First-principles data

Calculations on the reaction AlH(N(CH3)2)2* → Al(N(CH3)2)2* + H* on Al-terminated D023-ZrAl3(110) with harmonic transition-state theory on optB88-vdW//rev-vdW-DF2 (remark: the same calculation in rev-vdW-DF2 missed its lab check on barriers) yield a log10 k_f(200 °C) in s⁻¹ of 9.8, a log10 k_f(300 °C) in s⁻¹ of 10.5, a log10 k_f(400 °C) in s⁻¹ of 11.0, a log10 k_b (s⁻¹ per site, unit coverages) at 300 °C of 11.7 and a log₁₀ of the surface reaction probability per collision from the gas phase at 300 °C of 0.0.

Calculations on SiH2I2* → SiH2I* + I* on CoSi(100) (Co/Si-terminated) with 2.6 nm⁻² of preadsorbed acetylacetonate (1.56 nm² cell, acac: acetylacetonate) with harmonic transition-state theory on RPBE//rev-vdW-DF2 (remark: the layer rearranges into a higher form than its reference, and a lower one may exist) yield a log10 k_b (s⁻¹ per site, unit coverages) at 300 °C of 6.2.

Calculations on the In–Sn complex (In_Si–Sn_Si) in Si (total magnetic moment 1 μB for q = 0 and 0 μB for q = -1) with DD-r2SCAN (remark: the pair isn't bound at some charges; such values missed their lab check) yield a FWHM at 0 K of the luminescence from electron capture by a centre of charge 0 of 0.14 eV and an emission bandwidth at 0 K for hole capture by a center of charge -1 of 0.12 eV.

Calculations on Si(CH3)F2–OSiH3 + F⁻(aq) (Si–O cleavage, low-k OSG cluster model) (3 extra explicit H2O, [etchant] = 1 M, associative pathway) with r2SCAN-D4/SMD//B3LYP-D4 (remark: this method missed its lab check) yield a reactant-complex free energy at 25 °C, referenced to the free reactants of 24.5 kJ/mol, an activation free energy from the separated reactants to the first transition state (Si–F bond formation) at 25 °C of 28.6 kJ/mol, a G(adduct intermediate) − G(separated reactants) at 25 °C of 11.5 kJ/mol and a Gibbs free energy of the product complex relative to the separated reactants at 25 °C of 22.4 kJ/mol.